According to r²SCAN, Ti3OsIr [P4/mmm, no. 123] has a G of 121 GPa and a Young's modulus (Y) of 307 GPa.
At the r²SCAN level, the (11-20) Co5Ni surface [P-62m, no. 189] shows a surface energy of 2.40 J/m2.
At the r²SCAN level, Ni4SiB [P4/nbm, no. 125] shows a mass density of 7.76 g cm⁻³, a crystal binding energy relative to isolated atoms of 5.23 eV per atom and a density of states at the Fermi level of 0.49 per eV per atom.
According to r2SCAN+rVV10, RuO3 [Cmcm, no. 63] has a net magnetic moment μ of 0.00 μB/atom.